First-principles data

Calculations on manganese selenate (space group Pmn2₁) with r2SCAN+U yield a shortest Se–O distance of 1.63 angstrom and a shortest Mn–O distance of 2.14 angstrom.
With r2SCAN+rVV10, we obtain for Na₄Dy₃ErSe₈ (space group R-3m) a shortest Er–Se distance of 2.84 angstrom, a shortest Dy–Se distance of 2.85 angstrom and a shortest Na–Se distance of 2.99 angstrom.
Calculations on La₅Au₄In (space group P4/mmm) with r²SCAN yield a shortest La–Au distance of 3.25 angstrom and a shortest La–In distance of 3.43 angstrom.
Calculations on K3TlBi2S6 (space group C2/m) with r2SCAN+rVV10 yield a shortest Tl–S distance of 2.76 angstrom, a shortest Bi–S distance of 2.84 angstrom and a shortest K–S distance of 3.14 angstrom.
Calculations on Ca₂YMg (space group P4mm) with r²SCAN yield a shortest Y–Mg distance of 3.29 angstrom, a shortest Ca–Mg distance of 3.42 angstrom and a shortest Ca–Y distance of 3.77 angstrom.
Calculations on Rb3InSb2 (space group Ibam) with r2SCAN+rVV10 yield a shortest In–Sb distance of 2.92 angstrom and a shortest Rb–Sb distance of 3.62 angstrom.
Calculations on MgAu14Ge (space group Amm2) with r²SCAN yield a shortest Au–Ge distance of 2.82 angstrom, a shortest Mg–Au distance of 2.84 angstrom and a shortest Au–Au distance of 2.88 angstrom.
Calculations on Y₃MgPd₄ (space group P4/mmm) with r²SCAN yield a shortest Mg–Pd distance of 2.95 angstrom and a shortest Y–Pd distance of 2.95 angstrom.
With r²SCAN, we obtain for HfTiSi2 (space group Pmc21) a shortest Si–Si distance of 2.42 angstrom, a shortest Hf–Si distance of 2.62 angstrom and a shortest Ti–Si distance of 2.64 angstrom.
Calculations on PtZn₂ (space group Immm) with r²SCAN yield a shortest Zn–Zn distance of 2.67 angstrom and a shortest Pt–Zn distance of 2.68 angstrom.
Calculations on Sc₄Mg₃Ru (space group P4/mmm) with r²SCAN yield a shortest Sc–Ru distance of 2.75 angstrom and a shortest Sc–Mg distance of 3.17 angstrom.
Calculations on FeRuSb₄ (space group P2/m) with r²SCAN yield a shortest Fe–Sb distance of 2.58 angstrom and a shortest Ru–Sb distance of 2.65 angstrom.
With r²SCAN, we obtain for Ti₃Nb (space group Amm2) a shortest Ti–Ti distance of 2.78 angstrom and a shortest Ti–Nb distance of 2.80 angstrom.
Calculations on CaYCuTeSe₂ (space group Cmcm) with r2SCAN+rVV10 yield a shortest Cu–Se distance of 2.44 angstrom, a shortest Cu–Te distance of 2.62 angstrom, a shortest Y–Se distance of 2.85 angstrom and a shortest Ca–Se distance of 3.01 angstrom.
Calculations on Sc₅RhCu₄ (space group P4/mmm) with r²SCAN yield a shortest Sc–Cu distance of 2.79 angstrom and a shortest Sc–Rh distance of 2.79 angstrom.
Calculations on Cs2PaAt6 (space group Fm-3m) with r2SCAN+rVV10 yield a shortest Pa–At distance of 3.11 angstrom and a shortest Cs–At distance of 4.30 angstrom.
With r²SCAN, we obtain for YCuGa₂ (space group Cmcm) a shortest Ga–Ga distance of 2.56 angstrom, a shortest Cu–Ga distance of 2.61 angstrom and a shortest Y–Cu distance of 2.93 angstrom.
With r²SCAN, we obtain for Ni₂Pt₃Ag (space group P-3m1) a shortest Ni–Pt distance of 2.59 angstrom and a shortest Ag–Ag distance of 2.75 angstrom.
With r2SCAN+rVV10, we obtain for HgRe2O8 (space group P-3) a shortest Re–O distance of 1.70 angstrom and a shortest Hg–O distance of 2.30 angstrom.
Calculations on ScNpMoO₆ (space group P4₂nm) with r²SCAN yield a shortest Mo–O distance of 1.92 angstrom, a shortest Sc–O distance of 2.08 angstrom and a shortest Np–O distance of 2.18 angstrom.
Calculations on C₁₀H₈Br₂Fe (space group P2₁) with r2SCAN+rVV10 yield a shortest C–H distance of 1.08 angstrom, a shortest C–C distance of 1.42 angstrom, a shortest C–Br distance of 1.88 angstrom and a shortest Fe–C distance of 2.02 angstrom.
Calculations on Sr₂Zn₃Ga₄Sn (space group P-4m2) with r²SCAN yield a shortest Zn–Ga distance of 2.51 angstrom, a shortest Ga–Sn distance of 2.74 angstrom and a shortest Sr–Zn distance of 3.32 angstrom.
Calculations on C₈H₇CuF₃N₄O₄S (space group Cc) with r2SCAN+rVV10 yield a shortest O–H distance of 0.97 angstrom, a shortest C–H distance of 1.08 angstrom, a shortest C–N distance of 1.30 angstrom, a shortest C–F distance of 1.33 angstrom, a shortest C–C distance of 1.38 angstrom and a shortest O–S distance of 1.45 angstrom.
With r²SCAN, we obtain for YZrFe₄ (space group F-43m) a shortest Fe–Fe distance of 2.56 angstrom, a shortest Y–Fe distance of 3.00 angstrom and a shortest Zr–Fe distance of 3.00 angstrom.